DFT results

r2SCAN meta-GGA predicts that Mg4SiS6 [Cc] has a static relative permittivity of 10.
r2SCAN meta-GGA predicts that LiLaTiO4 [P4/nmm] has a one-dimensional rms displacement of Li atoms at 298 K of 0.117 Å, a one-dimensional rms displacement of La atoms at 298 K of 0.070 Å, a one-dimensional rms displacement of Ti atoms at 298 K of 0.065 Å and a one-dimensional rms displacement of O atoms at 298 K of 0.089 Å.
r2SCAN + SOC predicts that hole carriers in AlCuTeS [Cc] has a thermoelectric power (TEP) at 600 K with doping of 1e+18 per cubic centimetre of 582 μV K⁻¹, a thermoelectric power (TEP) at 600 K with doping of 1e+19 per cubic centimetre of 387 μV K⁻¹, a thermoelectric power (TEP) at 600 K with doping of 1e+20 per cubic centimetre of 213 μV K⁻¹ and a thermoelectric power (TEP) at 600 K with doping of 1e+21 per cubic centimetre of 121 μV K⁻¹.
r2SCAN meta-GGA predicts that GaP3O9 [Cc] has a square of the largest thickness-shear coupling factor k of 0.4 %, a highest e31,f under substrate clamping of 0.13 C/m2 and a maximum energy harvesting figure of merit of 0.33 GPa.
r2SCAN and r2SCAN+rVV10 predicts that Bi3Ba5F [I4/mcm] has a high-frequency relative permittivity of 10.1, an ε0 − ε∞ of 14.0, a refractive index of 3.18, a n_max − n_min of 0.224, an optical reflectivity at photon energies below Eg of 0.272 and an electronic contribution to the polarizability of 63.3 Å³ per formula unit.
r2SCAN+U predicts that MnH2CPO6 [C2/m] has a vibrational free energy at 50 K of 135 meV/atom, a vibrational free energy at 100 K of 134 meV/atom, a vibrational free energy at 200 K of 126 meV/atom, a vibrational free energy at 298 K of 114 meV/atom, a vibrational free energy at 600 K of 47 meV/atom and a vibrational free energy at 1000 K of -87 meV/atom.
r2SCAN and PBEsol+U predicts that Mg2RuO4 [P4122] has a static relative permittivity of 26.
r2SCAN meta-GGA gives GaMo4S8 [F-43m] an energy above the hull (EAH) of 0.0 meV/atom, a cohesion energy of 4.69 eV per atom and a D_calc of 5.03 g cm⁻³.